Calculated properties

compound & system & method & remark & result \\
\hline
metathesis reaction Ga(C$_{2}$H$_{5}$)$_{3}$ + Al(CH$_{3}$)$_{3}$ → Ga(C$_{2}$H$_{5}$)$_{2}$(CH$_{3}$) + Al(C$_{2}$H$_{5}$)(CH$_{3}$)$_{2}$ in the gas phase & - & ωB97X-D3(BJ) & - & length of the reacting Ga–C bond in the first reactant 1.98 Å; Mayer bond order (MBO) of the reactive Ga–C bond in the first reactant 1.01; Hirshfeld charge of Ga in the first reactant 0.50 e; separation between the Al and C atoms of the second reactant's reacting bond 1.96 Å; Mayer bond index for the Al-C bond that reacts in the second reactant 1.05; Hirshfeld charge at the Al center of the second reactant 0.59 e \\
gaseous Ga(tBu)2 & name: bis(tert-butyl)gallium & ωB97X-D3(BJ) & - & center–ligand internuclear distance R(Ga–C) 2.046 Å; angle subtended at Ga by two C atoms 121 ° \\
gaseous GaMe2(NEtMe)⁻ & doublet, anion of: (ethylmethylamido)dimethylgallium & ωB97X-D3(BJ) & the ion is at best metastable & center–ligand internuclear distance R(Ga–C) 2.028 Å; Ga–N interatomic distance 1.937 Å; angle subtended at Ga by two C atoms 113 °; C–Ga–N interatomic angle 108 ° \\
gaseous GaMe2(NMe2)⁻ & doublet, anion of: (dimethylamido)dimethylgallium & ωB97X-D3(BJ) & the ion is at best metastable & center–ligand internuclear distance R(Ga–C) 2.028 Å; Ga–N interatomic distance 1.936 Å; angle subtended at Ga by two C atoms 113 °; C–Ga–N interatomic angle 108 ° \\
gaseous GaMe(OH2)⁺ & doublet, cation of: aqua(methyl)gallium & ωB97X-D3(BJ) & - & Ga–C interatomic distance 1.997 Å; Ga–O interatomic distance 2.109 Å; C–Ga–O interatomic angle 103 ° \\
gaseous GaMe3(PH3) & name: trimethyl(phosphine)gallium & ωB97X-D3(BJ) & - & center–ligand internuclear distance R(Ga–C) 1.989 Å; Ga–P interatomic distance 2.593 Å; angle subtended at Ga by two C atoms 118 °; C–Ga–P interatomic angle 97 ° \\
gaseous GaMeI⁻ & singlet, anion of: iodo(methyl)gallium & ωB97X-D3(BJ) & - & Ga–C interatomic distance 2.071 Å; Ga–I interatomic distance 2.784 Å; C–Ga–I interatomic angle 92 ° \\
gaseous GaMe2(NEt2) & name: (diethylamido)dimethylgallium & ωB97X-D3(BJ) & - & center–ligand internuclear distance R(Ga–C) 1.966 Å; Ga–N interatomic distance 1.830 Å; angle subtended at Ga by two C atoms 127 °; C–Ga–N interatomic angle 116 ° \\
gaseous Ga(CF3)2⁻ & singlet, anion of: bis(trifluoromethyl)gallium & ωB97X-D3(BJ) & - & center–ligand internuclear distance R(Ga–C) 2.173 Å; angle subtended at Ga by two C atoms 91 ° \\
the gas-phase ligand exchange Ga(CH3)3 + SiH2I2 → Ga(CH3)2I + SiH2ICH3 & - & ωB97X-D3(BJ) & - & length of the reacting Ga–C bond in the first reactant 1.97 Å; Mayer bond order (MBO) of the reactive Ga–C bond in the first reactant 1.03; Hirshfeld charge of Ga in the first reactant 0.52 e; separation between the Si and I atoms of the second reactant's reacting bond 2.41 Å; Mayer bond index for the Si-I bond that reacts in the second reactant 1.18; Hirshfeld charge at the Si center of the second reactant 0.24 e \\
gaseous GaMe(OSiMe3) & name: methyl(trimethylsiloxo)gallium & ωB97X-D3(BJ) & - & center–ligand internuclear distance R(Ga–C) 1.995 Å; Ga–O interatomic distance 1.796 Å; C–Ga–O interatomic angle 113 ° \\
gaseous GaMe3(AsH3) & - & PBE0-D3(BJ) & - & Ga-C internuclear separation (center-ligand) 1.976 Å; Ga-As internuclear separation (center-ligand) 2.795 Å; intrinsic atomic orbital charge on the central Ga 0.77 e; Q$_{Bader}$ of the central Ga 1.29 e \\
gaseous GaMe(OtBu) & name: (tert-butoxo)(methyl)gallium & ωB97X-D3(BJ) & - & center–ligand internuclear distance R(Ga–C) 1.994 Å; Ga–O interatomic distance 1.803 Å; C–Ga–O interatomic angle 112 ° \\
transition state for the gas-phase protolysis reaction Ga(CH$_{3}$)$_{3}$ + HI → Ga(CH$_{3}$)$_{2}$I + CH$_{4}$ & singlet path & ωB97X-D3(BJ) & - & d(Ga–C) of the breaking bond 2.08 Å; breaking-bond Ga-C MBO 0.76; d(H–I) of the breaking bond 1.77 Å; breaking-bond H-I MBO 0.64; forming Ga–I bond length 2.91 Å; Mayer bond order of the incipient Ga···I bond 0.32 \\
gaseous GaMe2(OEt) & - & PBE0-D3(BJ) & - & Ga-C internuclear separation (center-ligand) 1.953 Å; Ga-O internuclear separation (center-ligand) 1.793 Å; intrinsic atomic orbital charge on the central Ga 1.03 e; Q$_{Bader}$ of the central Ga 1.47 e \\
gaseous GaMe2(NEt2)⁻ & doublet, anion of: (diethylamido)dimethylgallium & ωB97X-D3(BJ) & the ion is at best metastable & center–ligand internuclear distance R(Ga–C) 2.029 Å; Ga–N interatomic distance 1.934 Å; angle subtended at Ga by two C atoms 113 °; C–Ga–N interatomic angle 107 ° \\
gaseous GaMe2(OtBu) & name: (tert-butoxo)dimethylgallium & ωB97X-D3(BJ) & - & center–ligand internuclear distance R(Ga–C) 1.957 Å; Ga–O interatomic distance 1.795 Å; angle subtended at Ga by two C atoms 126 °; min ∠C-Ga-O 111 °; largest ∠C–Ga–O 122 ° \\
gaseous [GaMe2(NEtMe)]2 & - & PBE0-D3(BJ) & - & Ga-C internuclear separation (center-ligand) 1.969 Å; r$_{min}$(Ga–N), centre to ligand 2.032 Å; longest center-to-ligand Ga-N distance 2.035 Å; intrinsic atomic orbital charge on the central Ga 0.83 e; Q$_{Bader}$ of the central Ga 1.46 e; interatomic distance between the two central atoms 2.895 Å \\